Calculated properties

- Ba-Zn-In compound BaZnIn (space group C2/m, #12): OFR2 (remark: doubtful: it includes the strain energy of another functional's geometry) E_f -0.39 eV atom⁻¹
- SrN3I (space group P21/m): PBEsol E_f -0.72 eV atom⁻¹
- Ti2VAlN2 (space group Imm2): PET-OMat-S (machine-learned potential) E_f -0.94 eV atom⁻¹
- WRu3 (space group P4/mmm): PBEsol E_f 0.11 eV atom⁻¹
- beryllium mercury zinc telluride BeHg2Zn2Te5 (space group R3m, #160): r2SCAN+SOC (remark: doubtful: it includes the strain energy of another functional's geometry) E_f -0.35 eV atom⁻¹
- potassium tin hydride K2SnH6 (space group P-3m1, #164): r²SCAN E_f -0.06 eV atom⁻¹
- lead mercury sulfide PbHg4S5 (space group Imm2, #44): LDA (remark: doubtful: it includes the strain energy of another functional's geometry) E_f -0.27 eV atom⁻¹
- scandium hafnium titanium oxide ScHfTi2O4 (space group P2/m, #10): LDA (remark: doubtful: it includes the strain energy of another functional's geometry) E_f -2.83 eV atom⁻¹
- rock salt sodium fluoride: rev-vdW-DF2 E_f -2.80 eV atom⁻¹ [expt.: formation enthalpy = -576.6 kJ/mol (villiaumite)]
- Ga3AlPAs3 (space group P3m1, #156): LDA (remark: doubtful: it includes the strain energy of another functional's geometry) E_f -0.35 eV atom⁻¹
- Zn2SnTe3Se (space group Cm, #8): HSE06 E_f -0.46 eV atom⁻¹
- Al4Se3S2 (space group C2/m, #12): r²SCAN E_f -0.82 eV atom⁻¹
- Ta-Ag-Au compound Ta10AgAu (space group C2/m, #12): PET-OMat-S (machine-learned potential) E_f 0.05 eV atom⁻¹
- titanium platinum silicide TiPtSi (space group P6_3mc, #186): HSE06 (remark: doubtful: it includes the strain energy of another functional's geometry) E_f -1.06 eV atom⁻¹
- niobium vanadium selenide NbVSe5 (space group Pnma, #62): HSE06 E_f -0.36 eV atom⁻¹
- rhenium aluminum germanide ReAlGe (space group P4/nmm, #129): AM05 (remark: doubtful: it includes the strain energy of another functional's geometry) E_f -0.26 eV atom⁻¹
- gold rhodium sulfide AuRhS2 (space group R-3m, #166): LDA E_f -0.48 eV atom⁻¹
- Zn3CdSSeTe2 (space group Cm): r²SCAN E_f -0.68 eV atom⁻¹
- Cd2Sn2NAs3 (space group C2, #5): LDA (remark: doubtful: it includes the strain energy of another functional's geometry) E_f 0.00 eV atom⁻¹
- Zr-Cu-Al compound ZrCuAl2 (space group P4/mmm, #123): LDA E_f -0.45 eV atom⁻¹
- lithium orthophosphate (Li3PO4) (space group P-3m1, #164): r2SCAN+D3(BJ) E_f -2.61 eV atom⁻¹ [expt.: Li3PO4 (phase not stated): formation enthalpy = -2095.8 kJ/mol (298.15 K)]
- Ta-V-Mo compound TaVMo2 (space group Cmmm, #65): PET-OMat-S (machine-learned potential) E_f -0.08 eV atom⁻¹
- Sr-Mg-In compound Sr3MgIn2 (space group P4/mmm, #123): HSE06 E_f -0.33 eV atom⁻¹
- Ca-Eu-Zn-Ga compound CaEu5Zn4Ga2 (space group I4/mmm, #139): PET-OMat-S (machine-learned potential) E_f -0.35 eV atom⁻¹
- silver selenogallate (AgGaSe2) (space group P3m1, #156): MS2 E_f -0.26 eV atom⁻¹ [expt.: AgGaSe2 (I-42d): formation enthalpy = -239.4 kJ/mol, or -0.6203 eV/atom (298 K, EMF)]
- LaAl2B2 (space group P-3m1): PET-MAD-S 1.6 (machine-learned potential) E_f -0.20 eV atom⁻¹
- Ba2SrMg2Bi4 (space group C2/m): PBEsol+D3(BJ) (remark: doubtful: it includes the strain energy of another functional's geometry) E_f -0.80 eV atom⁻¹
- Sc4AsSe3 (space group Cmmm, #65): vdW-DF2 E_f -1.52 eV atom⁻¹
- AuS2Br (space group C222_1, #20): r2SCAN+D3(BJ) E_f -0.21 eV atom⁻¹
- Ta-Ag compound Ta2Ag (space group I4/mmm, #139): PET-OMAD-S (machine-learned potential) E_f 0.17 eV atom⁻¹
- LaZnAsO (space group R-3m, #166): HSE06 E_f -1.99 eV atom⁻¹
- Cu-Al compound Cu2Al3 (space group P-3m1, #164): r2SCAN+SOC E_f -0.20 eV atom⁻¹